Simulation summary

[DFT-r2SCAN] calcium lanthanum ruthenium silicide CaLaRu2Si4 (space group Pm, no. 6): imaginary part of the interband dielectric function at 3 eV = 14, imaginary part of the interband dielectric function at 5 eV = 8.3
[DFT-r2SCAN] praseodymium cobalt arsenide PrCo2As2 (space group I4/mmm, no. 139): ρλ along the worst axis = 18.1 ×10⁻¹⁶ Ω m², spin polarisation of the current = 36 %
[DFT-HSE06] C16H12ClNO3 (space group P-1, no. 2): calculated E_g (direct) = 3.44 eV, calculated band gap with SOC = 3.41 eV
[r2SCAN+rVV10 shifted to the HSE06 gap] In3SBr7 (space group P3m1): threshold energy for direct absorption of 1 per micrometer = 3.37 eV, calculated absorption onset energy minus bandgap = 0.08 eV, threshold energy for direct absorption of 10 per micrometer = 3.99 eV, direct absorption coefficient at 589 nm = 0.00 per μm, ideal solar cell efficiency for a 0.5 μm thick absorber with direct absorption only = 1.8 %
[DFT-r2SCAN] La-Rh-Au compound La2RhAu (space group Amm2, no. 38): average Bader volume of La = 23.0 Å^3, average Bader volume of Rh = 27.2 Å^3, average Bader volume of Au = 29.7 Å^3
[r2SCAN+U] strontium iron tungsten oxide Sr5Fe3W2O15 (space group I4/m, no. 87): Sr-4d N(E_F) per eV per Sr atom = 0.004, Fe-3d N(E_F) per eV per Fe atom = 0.78, W-5d N(E_F) per eV per W atom = 0.055, O-2p N(E_F) per eV per O atom = 0.021
[r2SCAN+U+rVV10] tin vanadium chloride SnVCl6 (space group P-31c, no. 163): 5s-projected electron count per Sn site in the occupied bands = 1.1, occupied Sn 5s band center relative to the valence band maximum = -9.34 eV, 5p-projected electron count per Sn site in the occupied bands = 1.7, 3d-projected electron count per V site in the occupied bands = 3.6, occupied V 3d band center relative to the valence band maximum = -0.99 eV, 3p-projected electron count per Cl site in the occupied bands = 5.4
[DFT-r2SCAN] iron aluminum germanide Fe4AlGe (space group Pmc2_1, no. 26): normalized volume derivative of the magnetic moment, (V/M)(dM/dV) = 0.64, bulk modulus = 155 GPa
[DFT-r2SCAN] CaCu5-type GdFe5 (space group P6/mmm): net spin moment = 0.85 μB/atom [measured: saturation moment per atom 0.833 μB (hexagonal)]
[DFT-r2SCAN] Y-Ru-Ga compound Y3Ru2Ga3 (space group Cmcm, no. 63): CIE 1976 lightness = 78, redness (a*) = 2, yellowness (b*) = 5, C* (CIELAB color) = 6
[DFT-r2SCAN] sodium plutonium vanadium selenide Na3PuV2Se6 (space group C2/m, no. 12): electron effective mass = 13.00 mₑ
[DFT-r2SCAN] Mg-Ag-Ga compound Mg7Ag2Ga (space group P3m1, no. 156): modulus of rigidity = 19.4 GPa, modulus of elasticity = 51.4 GPa, lateral contraction ratio ν = 0.32, D_calc = 3.54 g cm⁻³, bulk modulus = 48.0 GPa, universal anisotropy = 1.0
[DFT-r2SCAN] yttrium gold nitride Y3AuN (space group Pm-3m, no. 221): Fermi-level density of states = 0.85 per eV per atom
[DFT-r2SCAN] Sr-Pt-In compound SrPtIn5 (space group P4/mmm, no. 123): CIE 1976 lightness = 86, redness (a*) = 2, yellowness (b*) = 4, C* (CIELAB color) = 4
[DFT-r2SCAN] Fe-Pt compound Fe2Pt (space group C2/m, no. 12): Fermi-level density of states = 0.66 per eV per atom
[r2SCAN+rVV10] CuMnIn4Se8 (space group R3m): B_0 = 66 GPa
[DFT-r2SCAN] thallium iridium fluoride Tl3IrF6 (space group Immm, no. 71): effective mass of electrons along the crystallographic a axis = 0.51 mₑ, effective mass of electrons along the crystallographic b axis = 0.54 mₑ, m_e*[001] = 0.65 mₑ
[DFT-r2SCAN] V-Fe-Ni-Ir compound VFeNiIr (space group Pmmm, no. 47): elastic stiffness C44 = 172 GPa, elastic stiffness C55 = 188 GPa, elastic stiffness C66 = 149 GPa
[r2SCAN+rVV10] Ag6Br5Cl (space group P3m1, no. 156): cell volume per atom = 26.6 Å^3/atom
[DFT-r2SCAN] Ti-Pd-In compound TiPd5In2 (space group I4/mmm, no. 139): imaginary part of the interband dielectric function at 3 eV = 15, imaginary part of the interband dielectric function at 5 eV = 8.1
[DFT-r2SCAN] calcium iridium boride Ca3Ir8B6 (space group Fmmm, no. 69): absorption cross section per unit volume of a small sphere in water from 400 to 700 nm = 14 μm²/μm³, absorption cross section per unit volume of a small sphere in water from 700 to 1350 nm = 5.0 μm²/μm³
[DFT-HSE06] BiCrAsO6 (space group C2, no. 5): calculated VBM–CBM gap = 1.79 eV
[r2SCAN+U] Ni2O(SO4) (space group I4_1/amd, no. 141): net spin moment = 0.00 μB/atom
[DFT-r2SCAN] FeNi2Ga3 (space group P4/mmm): CIE 1976 lightness = 76, redness (a*) = 1, yellowness (b*) = 3, C* (CIELAB color) = 3
[r2SCAN+rVV10] Ca2SnTe4 (space group Pnma): ΔH_f = -1.12 eV/atom
[DFT-r2SCAN] Mg3ZrZn4 (space group P4/mmm): modulus of rigidity = 46.0 GPa, modulus of elasticity = 114 GPa, lateral contraction ratio ν = 0.24, D_calc = 5.09 g cm⁻³, bulk modulus = 71.6 GPa, universal anisotropy = 0.92
[DFT-r2SCAN] GdRuO4 (space group C2/c): average Bader charge of Gd = 2.22 e, average Bader charge of Ru = 2.09 e, average Bader charge of O = -1.08 e
[r2SCAN+rVV10] Pd2TiTe3 (space group P21/m) (remark: metallic, and in good metals electrons carry most of the heat): bulk modulus divided by modulus of rigidity = 2.33, longitudinal sound velocity = 2.75 km s⁻¹, shear-wave speed c_s = 1.44 km s⁻¹, average acoustic velocity = 1.61 km s⁻¹, θ_D = 165 K, κ_L,min = 0.37 W m⁻¹ K⁻¹
[DFT-r2SCAN] Mg-Pd-In compound MgPd14In (space group P4/mmm, no. 123): ΔH_f = -0.25 eV/atom
[DFT-r2SCAN] Au2SbSe (space group Cm, no. 8): 4p-projected electron count per Se site in the occupied bands = 4.5, barycentre of the filled part of the Se 4p band referenced to the Fermi energy = -3.28 eV
[r2SCAN+rVV10] UCCl (space group C2/m): nearest-neighbour C–C distance = 1.39 Å, shortest U–C bond length = 2.28 Å, shortest U–Cl bond length = 2.81 Å
[r2SCAN+rVV10] cesium magnesium uranium telluride Cs2MgU2Te6 (space group C2/m, no. 12): spin polarisation of the current = 100 %